crystal & symmetry & case & functional & remark & result \\
\hline
ordered SnS1.5Se0.5 & Cm & nanosheet, 4 ML & PBE+D3 & doubtful & CBM depth below vacuum 5.3 eV \\
SrCdF4 & R-3m & Ag substituting for Sr, 1 in 4 & DFT (r2SCAN) & - & calculated widest band gap in the vicinity of the Fermi level 2.755 eV; calculated HOMO-LUMO energy gap ΔEHL 1.204 eV \\